Calculated properties

1. rhombohedral lanthanum aluminium oxide in R3̄c, rhombohedral: DFT (r2SCAN) enthalpy of formation -3.62 eV atom⁻¹; vs experimental value: formation enthalpy -1801.6 kJ/mol, or -3.7345 eV/atom (perovskite, 298 K)
2. GaAlN₂ in Pmmn, orthorhombic: PET-MAD-S 1.6 (machine-learned potential) volume per atom 8.8 Å3/atom
3. TlSiTe₃ in P3̄1m, trigonal: TASK density of states within about 0.2 eV of the Fermi energy 0.239 states/eV per atom
4. PbZnSSe in P6₃mc, hexagonal, under 1 GPa: DFT-LDA min. optical phonon freq. at Γ (imag. as negative) 20.33 cm-1